optB88-vdW on rev-vdW-DF2 geometries run on pristine Al(111), ordered monolayer of the phosphonic acid C12H24F3O3P (R-PO(OH)2 → RPO3H* + ½ H2, R = 12,12,12-trifluorododecyl), 4.15 molecules per nm², 2 per cell (remark: not checked against measurements; noisy by about 0.05 eV) finished: bare-substrate work function = 4.21 eV